HSE06 on r2SCAN+rVV10 geometries predicts that layered hexagonal (held flat) AlN with Mg on 8.33% of the cation sites and Si on 8.33% of the cation sites (clamped to the wurtzite phase's (0001) plane at 0% biaxial strain, one quasi-random Al40Mg4Si4N48 cell) (remark: this method missed its lab check) has a theoretical energy gap (counting any defect levels) of 4.57 eV.

rev-vdW-DF2 gives a bilayer of MoSiGeN4 (N-Ge-N-Mo-N-Si-N from the bottom) on WSi2N4 in AbBcBbA CbBaBbC stacking (stacking sequence read from the bottom up, capital letters denote anions, lattice-matched by strain) (remark: not checked against measurements) a theoretical energy gap of 0.78 eV.